{"formula": "BiDy2O2", "sg": "I4/mmm", "xc": "r²SCAN", "daylight through a 10 nm film [%]": 83}
{"formula": "HfTiCo2Ir2Zn2", "sg": "P-4m2", "case": "193Ir Mössbauer spectrum", "xc": "r²SCAN", "quadrupole splitting (Ir) [mm/s]": -0.20, "field gradient Vzz (Ir) [×10²¹ V/m²]": -1.23, "field gradient's asymmetry (Ir)": 0.47}
{"formula": "VRbP2S7", "sg": "C2", "xc": "r2SCAN+rVV10", "rms displacement along one axis at 0 K (Rb) [Å]": 0.064, "rms displacement along one axis at 0 K (V) [Å]": 0.049, "rms displacement along one axis at 0 K (P) [Å]": 0.049, "rms displacement along one axis at 0 K (S) [Å]": 0.059}
{"formula": "BiAg3F7", "sg": "Cm", "xc": "r2SCAN shifted to the HSE06 gap", "refractive index at 589 nm": 1.38}
{"formula": "NiPd6Au2", "sg": "Fmmm", "xc": "r²SCAN", "quadrupole coupling size (Au) [MHz]": 57.6, "highest NQR line (Au) [MHz]": 28.9}
{"formula": "Ga2AuPdSr", "sg": "P4/nmm", "case": "197Au Mössbauer resonance", "xc": "r²SCAN", "quadrupole splitting (Au) [mm/s]": -0.28, "field gradient Vzz (Au) [×10²¹ V/m²]": -2.60, "field gradient's asymmetry (Au)": 0.00}
{"formula": "Pd3K2Se4", "sg": "Fddd", "xc": "r2SCAN+rVV10 and r2SCAN", "hole polaron mass [m_e]": 1.8}
{"formula": "TaPtMgO6", "sg": "P42nm", "xc": "HSE06", "computed band gap [eV]": 0.20}
{"formula": "HgLiRbSe2", "sg": "I-4m2", "xc": "r2SCAN+rVV10", "field gradient Vzz (Rb) [×10²¹ V/m²]": 0.065, "quadrupole coupling size (Rb) [MHz]": 0.209, "highest NQR line (Rb) [MHz]": 0.105}
{"formula": "C28H8F10S4", "sg": "P-1", "xc": "r2SCAN+rVV10 shifted to the HSE06 gap", "refractive index at 589 nm": 2.98}
{"formula": "monoclinic strontium metaniobate", "case": "native Nb interstitial, growth conditions giving the lowest defect formation energy", "xc": "r2SCAN with HSE06 band edges", "remark": "further charges may be stable", "formation energy with Fermi level at valence band top (charge +5) [eV]": -16.16, "formation energy with Fermi level at valence band top (charge +4) [eV]": -12.55, "formation energy with Fermi level at valence band top (charge +3) [eV]": -9.30, "formation energy with Fermi level at valence band top (charge +2) [eV]": -5.62, "formation energy with Fermi level at valence band top (charge +1) [eV]": -1.78}
{"formula": "Al3Ir2NiTiZr2", "sg": "Amm2", "xc": "r²SCAN", "field gradient Vzz (Ir) [×10²¹ V/m²]": 42.0, "field gradient's asymmetry (Ir)": 0.20, "quadrupole coupling size (Ir) [MHz]": 829, "highest NQR line (Ir) [MHz]": 417}